{"formula": "a Ge dangling bond (backed by two Si and one Ge) near the interface of SiO2 on relaxed Si0.75Ge0.25(001)", "case": "0.9 Å into the Si0.75Ge0.25 from interface 1, total charge 0, reaction: Ge• + NH3 → Ge-NH2 + H", "xc": "RPBE", "remark": "one path at one site in one model; the bonds that change differ from those named; the released atom ends up bonded, not free; not checked against measurements", "formation energy of the final state from the neutral dangling bond and gas-phase NH3 [eV]": 1.66}